DFT results

Q: What does GGA-PBE give for KLiZrF6 [P-31c]?
A: The D$_{calc}$ is 2.75 g/cm3, the decomposition energy ΔE$_{d}$ (compound minus competing phases) is -5 meV per atom and the cohesive energy (E$_{coh}$) is 5.16 eV per atom.

Q: What does r²SCAN give for cubic Y-Ni-Pb compound YNi$_{4}$Pb [F$\bar{4}$3m]?
A: The D$_{calc}$ is 10.00 g/cm3, the cohesive energy (E$_{coh}$) is 4.47 eV per atom and the density of states at the Fermi energy is 0.86 per eV per atom.